DFT results

isolated Mo adatom on Cu(100) whose top layer contains Pb at a fraction of 1/4
functional: GGA-PBEsol
remark: the same calculation in r2SCAN+rVV10 missed its lab check on metal adatoms; the adatom is metastable, as it's lower once it enters or rearranges the surface; functionals disagree on its spin; the added element's arrangement is assumed
E<sub>ad</sub>, free-atom reference (negative for exothermic adsorption): -2.932 eV